Simulation summary

compound  space group  case  functional  remark  result
gas-phase reaction [AlH2(SMe)]2 → 2 AlH2(SMe)  -  -  CCSD(T)//PBE0-D3(BJ)  not checked against measurements  dissociation enthalpy at 298 K 179.8 kJ mol⁻¹
splitting of surface-bound CH3CCH3 into surface-bound CH3CCH2 and one hydrogen adatom on the silicon/titanium-terminated (131) face of C54 TiSi2 (a-axis shortest, c-axis longest)  -  -  r2SCAN+rVV10//rev-vdW-DF2  not checked against measurements  energy of reaction with all species adsorbed separately 0.09 eV
tetragonal molybdenum disilicide  I4/mmm  unsupported 0.78-nm-thick nanosheet with (001) faces, made, 6 atomic layers, both faces Si-terminated and cut 1.29 Å above the next Mo layer, with 9.7 H atoms/nm² adsorbed in an ordered layer on the top face  PBEsol on rescaled r2SCAN geometries  this method missed its lab check on elements' work functions  WF (avg. of top and bottom faces) 4.59 eV
Si(100)-(2×1), with one NH2 and one H on each dimer, and every NH2 on the same side of the row  -  O atom (in C2H4O2; bonded to C, and to Si of the surface) of reacted acetic acid (inserted into a surface Si-Si bond), coverage 0.85 per nm²  HSE06 ΔSCF on r2SCAN+rVV10 geometries  other products may be lower  BE(O 1s) relative to E_vac of the surface prior to adsorption (single-line experimental calibration) 535.80 eV
gaseous SnH3(OH)  -  name: trihydrido(hydroxo)tin  CCSD(T)//ωB97X-D3(BJ)  not checked against measurements; the ion is at best metastable  AEA -0.10 eV; vertical detachment energy (VDE) of the anion 1.25 eV
clean CoSi2(111) with the surface stacking sequence Si/Co/Si  -  surface Co atom (bonded to 7 Si, and to S of the adsorbate; 0.7 Å below the adsorbate-free surface's top heavy atom) beside reacted COS (split into CO (on Co) and S (on Co and Si)), coverage 0.91 per nm²  r2SCAN ΔSCF on r2SCAN+rVV10 geometries  its lab check passed, but had no case like this; other products may be lower  Co 2p3/2 CLS relative to the substrate component -0.24 eV; Co 2p3/2 core-level shift excluding final-state screening, relative to the same line of the substrate -0.15 eV; final-state relaxation term in BE(Co 2p3/2) − BE(substrate Co 2p3/2) -0.09 eV
Σ67 (776)[1-10] symmetric tilt grain boundary in bcc Ta  -  -  DFT (r2SCAN)  may depend on the cell's size  minimum Ta-Ta distance 2.55 Å
hydroxylated (-111) face of monoclinic-phase HfO2 with singly coordinated OH at 2.3 nm⁻² and bridging OH at 2.3 nm⁻²  -  band of the bend of OH bonded to two Hf (the 2nd highest in wavenumber of 5 such; one mode per cell) at the reacting site before the step O-H* + O-HfCl3* → (O)2HfCl2* + HCl (earlier: HfCl4 binds at O-H and loses Cl as HCl), 1.3 nm² cell  DFT-PBEsol  such values missed their lab check in r2SCAN+rVV10  harmonic vibrational wavenumber ν̃ 1029 cm⁻¹